Simulation summary

## TiHfCN (space group P4/mmm), biaxial ε_∥ = -2.4%, (100) plane
DFT-PBE results
theoretical E_gap: 0.00 eV